rev-vdW-DF2 run on Si(CH3)3(OC(CH3)(CHC(CH3)(O)))* → acac* + Si(CH3)3* on Pt(111), acac: acetylacetonate finished: O-Si distance in the transition state (breaking bond) = 2.10 Å, magnitude of the transition state's imaginary frequency (rigid slab) = 123 cm-1, net Bader charge on the adsorbate in the transition state = 0.08 e, zero-point correction to the forward barrier = -0.02 eV